Calculated properties

Crystal, System, Functional, Remark, Electronic reaction energy [eV], Reaction free energy with each gas at 1 bar (200 °C) [eV], Reaction free energy with each gas at 1 bar (300 °C) [eV], Reaction free energy with each gas at 1 bar (400 °C) [eV]
reaction RhCp(CO)2(g) + 10 HCOOH(g) → Rh(s) + 17 CO(g) + 15/2 H2(g) + 5 H2O(g), -, r²SCAN+rVV10//rev-vdW-DF2, "this method missed its lab check, putting depositions too far uphill", 18.22, 3.24, 0.63, -1.98
reaction Mo((CH3)3CN)2(N(CH3)2)2(g) + 6 AlH3(N(CH3)3)(g) → Mo(s) + 6 AlH2(N(CH3)2)(g) + 4 N(CH3)3(g) + 3 C2H6(g), -, RPBE//rev-vdW-DF2, "this method missed its lab check, putting depositions too far uphill", -1.48, -6.02, -6.94, -7.86
reaction 3 RuSi(s) + Ru(acac)3(g) → 3 SiO2(s) + 4 Ru(s) + 39/4 C(s) + 21/4 CH4(g), acac: acetylacetonate, optB88-vdW//rev-vdW-DF2, "this method missed its lab check, putting depositions too far uphill", -16.52, -18.58, -18.94, -19.27
the reaction Ru(tmm)(CO)3(g) + 4 SiHCl3(g) → RuSi(s) + 3 SiCl4(g) + 2 C2H2(g) + 3 CO(g) + 3 H2(g), tmm: trimethylenemethane, RPBE//rev-vdW-DF2, "this method missed its lab check, putting depositions too far uphill", 5.53, 1.17, 0.38, -0.40
the reaction Ru(C6H6)(chd)(g) + 12 NH3(g) → Ru(s) + 12 HCN(g) + 19 H2(g), "chd: 1,3-cyclohexadiene", r²SCAN+rVV10//rev-vdW-DF2, "this method missed its lab check, putting depositions too far uphill", 27.60, 11.51, 9.07, 6.58
the reaction Ir(acac)(CO)2(g) + 15/4 O2(g) → Ir(s) + 3 CO2(g) + 4 CO(g) + 2 H2(g) + 3/2 H2O(g), acac: acetylacetonate, r²SCAN+rVV10//rev-vdW-DF2, "this method missed its lab check, putting depositions too far uphill", -10.38, -14.71, -15.49, -16.27
reaction Ir(acac)3(g) + AlCl3(g) + 12 H2(g) → IrAl(s) + 15/2 C2H4(g) + 3 HCl(g) + 6 H2O(g), acac: acetylacetonate, rev-vdW-DF2, "this method missed its lab check, putting depositions too far uphill", 1.53, -0.63, -1.33, -1.99
reaction Rh(C2H4)2Cp(g) + 2 Al(CH3)3(g) → RhAl(s) + AlCp(g) + 3/2 CH2CHCCH(g) + 2 C2H4(g) + 6 H2(g), -, optB88-vdW//rev-vdW-DF2, "this method missed its lab check, putting depositions too far uphill", 5.26, -0.09, -0.97, -1.85
MoI₄(g) + 9 SiH₂Cl₂(g) → MoSi₂(s) + SiI₄(g) + 6 SiHCl₃(g) + 6 H₂(g), -, RPBE//rev-vdW-DF2, "this method missed its lab check, putting depositions too far uphill", -2.62, -3.67, -3.84, -4.02
reaction Co(CO)3(NO)(g) + 2 SiH4(g) → CoSi2(s) + 3 CO(g) + 3/2 H2(g) + NH3(g) + H2O(g), -, r²SCAN+rVV10//rev-vdW-DF2, "this method missed its lab check, putting depositions too far uphill", -2.47, -4.36, -4.78, -5.21
the reaction 3 Ir(CH2CHCH2)3(g) + 5 SiH3N(CH3)2(g) → Ir3Si5(s) + 32/3 CH3CHCH2(g) + 5 HCN(g) + 21/2 H2(g), -, r²SCAN+rVV10//rev-vdW-DF2, "this method missed its lab check, putting depositions too far uphill", 0.82, -13.43, -16.04, -18.65
the reaction 1/2 [Cu(Me-amd)]2(g) + [AlCl3]2(g) + 5/2 H2(g) → CuAl2(s) + CH3CHNCH3(g) + HCN(g) + 6 HCl(g), "Me-amd: N,N'-dimethylacetamidinate", RPBE//rev-vdW-DF2, "this method missed its lab check, putting depositions too far uphill", 7.22, 3.99, 3.38, 2.77
reaction Co(CH2CHCH2)(CO)3(g) → Co(s) + 1/2 C2H4(g) + C2H2(g) + 3 CO(g) + 1/2 H2(g), -, optB88-vdW//rev-vdW-DF2, "this method missed its lab check, putting depositions too far uphill", 4.75, 1.62, 1.05, 0.48
reaction 1/2 [RhCl3]2(g) + 3 SiH3Cl(g) → RhSi(s) + 2 SiHCl3(g) + 7/2 H2(g), -, r²SCAN+rVV10//rev-vdW-DF2, "this method missed its lab check, putting depositions too far uphill", -6.21, -7.07, -7.23, -7.39
the reaction WOCl4(g) + 5/3 Si3H8(g) → WSi2(s) + 2 SiCl2(g) + SiO(g) + 20/3 H2(g), -, r²SCAN+rVV10//rev-vdW-DF2, "this method missed its lab check, putting depositions too far uphill", 1.47, -2.76, -3.55, -4.35
reaction TiCl4(g) + 14/3 Al(CH3)2Cl(g) + 7/2 H2(g) → TiAl(s) + 7/3 Al(CH3)Cl2(g) + 4/3 AlCl3(g) + 7 CH4(g), -, r²SCAN+rVV10//rev-vdW-DF2, "this method missed its lab check, putting depositions too far uphill", -4.69, -4.28, -4.31, -4.31